First-principles data

[LAK on r2SCAN geometries] InGaZnO4 in the amorphous phase, O atom (bonded to 1 In, 2 Ga and 1 Zn at 1.84 to 2.25 Å), quenched sample no. 1, free of defects (remark: such values missed their lab check; a learned potential made the glass): C_Q (e²qQ/h) of ¹⁷O = -3.20 MHz